Calculated properties

Crystal  Case  Theory  Remark  Shortest bond from adsorbate C to surface Ir [Å]  C-H bond length within the adsorbate [Å]
CH₂ on Cl/Ir(111) at an Cl precoverage of 7.8 atoms/nm²  supercell area of 1.03 nm²  rev-vdW-DF2  the layer rearranges into a higher form than its reference, and a lower one may exist; the search may have missed a lower arrangement of the layer  2.03  1.10